- blue gold (AuIn2), [001], [110] shear strain component = +3.6%: DFT-PBEsol shear stress 0.833 GPa
- VHf3S4Te4 [P3m1], +1.2% shear strain between [11-20] and [0001]: r2SCAN+rVV10 shear stress 0.075 GPa
- LiNb13O33 [C2/m], [100], [010] shear strain component = +2.25%: r2SCAN+D3(BJ) shear stress 0.394 GPa
- C2H4S2 [Pna2_1], [010], [100] shear strain component = +1.5%: rVV10 shear stress 0.041 GPa
- VO2(R), [001], [100] shear strain component = +3%: hybrid DFT (HSE06) shear stress 4.280 GPa